Simulation summary

When Zr4Ti4CdAg3 (I4mm) is calculated with HSE06, the calculated VBM–CBM gap is 0.0 eV.

We ran PBEsol on an isolated sheet of ZrSnS2Se2 (biaxial strain ε_∥ = -0.5%) (remark: doubtful) and found that its WF is 6.0 eV.

We ran PBEsol on Sr2CoB2O6 (C2/m) (under biaxial strain of +3% in the (001) plane) and found that its net magnetization is 0.3 μB per atom.

We ran PBE0 on RbK2Cu3P2 (R-3m) (uniaxial [11-20] strain of +1.5%) and found that its average volume per atom is 25 Å^3/atom.

When ordered Cd0.25Hg0.25Zn0.5S (P1) is calculated with HSE06, the calculated VBM–CBM gap is 2.0 eV.

When Al2SeSCl2 (Pm) (uniaxial [010] strain of -1.2%) is calculated with TASK (remark: doubtful), the electron band mass is 0.48 mₑ.

We ran PET-MAD-S 1.6+D3(BJ) (machine-learned potential) on C11H24Cl6Tl2Te2 (P-1) (remark: without LO-TO splitting) and found that its highest Γ-point phonon frequency is 3135 cm-1.

When C6H11NO2 (P-1) (uniaxial [010] strain of +1.5%) is calculated with HSE06+D3(BJ) (remark: doubtful: a label or description may not fit the structure that was computed), the calculated VBM–CBM gap is 6.6 eV.